First-principles data

## Zn3SCl4 (No. 119)
r2SCAN+D4 results
magnetic moment: 0.0 μB per atom

## Nb2V3Ga (R-3m)
r²SCAN results
magnetic moment: 0.0 μB per atom